Computed values

According to PBEsol on r2SCAN+rVV10 geometries, perovskite SrZrO₃:Nb,N (1 Nb_Zr + 1 N_O per 8 f.u.) (most stable configuration found, fully relaxed, P1 symmetry, pseudocubic a ≤ b ≤ c) (remark: not checked against measurements) has an average strontium Born charge along a of 2.46 e, an average Sr Born charge Z* parallel to b of 2.52 e, an average dynamical effective charge of strontium in the c direction of 2.51 e, an average zirconium Born charge along a of 6.03 e, an average Zr Born charge Z* parallel to b of 6.01 e and an average dynamical effective charge of zirconium in the c direction of 6.07 e.